{"formula": "Ca₃SbBr₃", "sg": "Pm3̄m", "case": "neutral bromine vacancy (V(Br)), 28-atom cell, chemical potentials of the pure elements", "xc": "r²SCAN", "formation energy [eV]": 4.52}
{"formula": "Ca6ZrSe8", "sg": "Fm-3m", "case": "neutral H interstitial, 30-atom cell, from the pure elements", "xc": "SevenNet-0 (machine-learned potential)", "formation energy [eV]": 0.65}
{"formula": "TiMoAl4", "sg": "I-4m2", "case": "neutral Mo vacancy, 48-atom cell, from the pure elements", "xc": "LDA", "remark": "doubtful: it includes the strain energy of another functional's geometry", "formation energy [eV]": 0.42}
{"formula": "HgZn3S3Te", "sg": "Cm", "case": "neutral Hg vacancy, 32-atom cell, from the pure elements", "xc": "LDA", "remark": "doubtful: it includes the strain energy of another functional's geometry", "formation energy [eV]": 0.76}
{"formula": "In₂NAs", "sg": "Pmc2₁", "case": "neutral indium vacancy (V(In)) (site 2 of 2), 32-atom cell, chemical potentials of the pure elements", "xc": "r²SCAN", "formation energy [eV]": 3.47}
{"formula": "In₇P₆Sb", "sg": "P1", "case": "neutral interstitial antimony (Sbᵢ), 28-atom cell, chemical potentials of the pure elements", "xc": "r²SCAN", "remark": "doubtful", "formation energy [eV]": 3.45}
{"formula": "Ti₂TaRu₆Al₃", "sg": "P3̄m1", "case": "neutral ruthenium vacancy (V(Ru)) (next to 4 Al and 4 Ti), 36-atom cell, chemical potentials of the pure elements", "xc": "HSE06", "remark": "doubtful: it includes the strain energy of another functional's geometry", "formation energy [eV]": 2.72}
{"formula": "NiCu", "sg": "R-3m", "case": "neutral H interstitial, 36-atom cell, Ni-rich", "xc": "PET-OMat-S (machine-learned potential)", "formation energy [eV]": -0.08}
{"formula": "Ga8Te3Se3S2", "sg": "Cm", "case": "neutral Ga vacancy (site 8 of 8), 32-atom cell, from the pure elements", "xc": "LDA", "remark": "doubtful: it includes the strain energy of another functional's geometry", "formation energy [eV]": 2.39}
{"formula": "Ta₂MnCo", "sg": "P4/mmm", "case": "neutral tantalum vacancy (V(Ta)), 32-atom cell, chemical potentials of the pure elements", "xc": "PET-OMat-S (machine-learned potential)", "formation energy [eV]": 2.68}
{"formula": "CaMgCu₂P₂", "sg": "P3̄m1", "case": "neutral interstitial phosphorus (Pᵢ), 24-atom cell, chemical potentials of the pure elements", "xc": "BEEF-vdW", "formation energy [eV]": 1.92}
{"formula": "Ga₃AlPSb₃", "sg": "Pmm2", "case": "neutral antisite antimony on the aluminum sublattice (Sb(Al)), 32-atom cell, chemical potentials of the pure elements", "xc": "PET-OMat-S+D3(BJ) (machine-learned potential)", "formation energy [eV]": 1.47}
{"formula": "MgGaSnN₃", "sg": "Cc", "case": "neutral antisite gallium on the tin sublattice (Ga(Sn)), 36-atom cell, chemical potentials of the pure elements", "xc": "r2SCAN+D3(BJ)-ATM+SOC", "remark": "doubtful: it includes the strain energy of another functional's geometry", "formation energy [eV]": 0.73}
{"formula": "Nb₃Se₂", "case": "neutral niobium vacancy (V(Nb)) (10-fold site) in a sheet, Nb-rich limit, 45-atom supercell", "xc": "SevenNet-l3i5 (machine-learned potential)", "formation energy [eV]": 2.37}
{"formula": "VPt14Ni", "sg": "P4/mmm", "case": "neutral H interstitial, 32-atom cell, from the pure elements", "xc": "MACE-MPA-0 (machine-learned potential)", "formation energy [eV]": 0.37}
{"formula": "Cu₅ZnO₈", "sg": "F4̄3m", "case": "neutral antisite zinc on the copper sublattice (Zn(Cu)) (6-fold site), 28-atom cell, chemical potentials of the pure elements", "xc": "PBEsol", "remark": "doubtful", "formation energy [eV]": -1.56}